Simulation summary

Within PET-MAD-S 1.6 (machine-learned potential), strontium phosphide (P-3m1, No. 164) (remark: doubtful: it relaxed to a cell whose proportions differ from the given one's by over 8%) is found to have an average volume per atom of 31 Å3/atom. Within TM, LaPdPb2Si (I4mm, No. 107) (on the lattice of LaPdGe2Si) is found to have a DOS within ~0.2 eV of E_F of 0.248 states/eV per atom. Within r2SCAN+SOC, Rb3La3S3Te2Se (Cm, No. 8) is found to have an orientationally averaged effective hole mass (harmonic average) of 0.754 m₀. Be2SeTe (I-42d) (+2.25% biaxial strain in the (100) plane) was studied in r2SCAN+D3(BJ), where its theoretical E_g^dir equals 2.686 eV. Within DFT-PBEsol, Zr2Ru3Si (R-3m, No. 166) is found to have a bulk resistivity × MFP, basal plane of 13.52 10⁻¹⁶ Ω m², an out-of-plane (c-axis) ρλ product of 8.257 10⁻¹⁶ Ω m², a VRH Poisson's ratio of 0.363, a polycrystalline P-wave velocity of 5.788 km/s, a speed of sound (shear waves, polycrystal) of 2.681 km/s and a θ_D^el of 359.3 K. KVOBr3Cl (P1) was studied in r2SCAN+rVV10, where its theoretical E_g^dir equals 1.117 eV. Y2NBi (P4/nmm, No. 129) was studied in r2SCAN+SOC, where its average volume per atom equals 23 Å3/atom. TiNiGe (P-6m2, No. 187) (on the lattice of TiIrGe) was studied in DFT-r2SCAN (remark: doubtful), where its total magnetic moment per atom equals 0.0 μ_B/atom. Sn4O (Pm-3m, No. 221) was studied in MACE-MPA-0 (machine-learned potential), where its G_H equals 11.57 GPa, its aggregate Young's modulus Y (VRH) equals 32.82 GPa, its elastic tensor component C11 equals 97.57 GPa, its elastic tensor component C12 equals 52.25 GPa, its elastic tensor component C44 equals 7.11 GPa and its VRH Poisson's ratio equals 0.419. Ti2NbCuAl4 (Pmmm, No. 47) was studied in DFT-PBEsol, where its theoretical band gap equals 0.0 eV. GaAl3P2Bi2 (R3m) was studied in PBEsol+D3(BJ), where its theoretical band gap equals 0.0 eV. Within HSEsol+SOC, chalcopyrite zinc germanium phosphide (I-42d, No. 122) (-1% biaxial strain in the (110) plane) is found to have a theoretical E_g^dir of 1.775 eV, a strain energy per atom of 2.395 meV per atom and an average in-plane normal stress (+ tensile, − compressive) of -1.979 GPa. In the lab, unstrained ZnGeP2 (chalcopyrite, I-42d) shows a smallest direct gap of 2.37 eV (300 K, A transition, pseudodirect material). Within M06-2X, Sr2TiGeO6 (Fm-3m, No. 225) is found to have a theoretical E_g^dir of 8.048 eV. Ta2V (P4/nmm) was studied in DFT-HSE06, where its lowest zone-center optical phonon frequency (negative if imaginary) equals 44.28 cm-1. Within DFT-r2SCAN, zinc orthovanadate (P-1, No. 2) is found to have a cell length a of 5.247 Å, a unit-cell parameter b of 5.276 Å, a cell length c of 6.722 Å, a mass density of 4.426 g/cc and a mean NN distance of 1.768 Å. When Zn3V2O8 (Cmce) is measured, the density is 5000 kg/m³. Within HISS+SOC, Ag3LuBr6 (R3) (on the lattice of Na3LuBr6) is found to have a theoretical E_g^dir of 3.966 eV.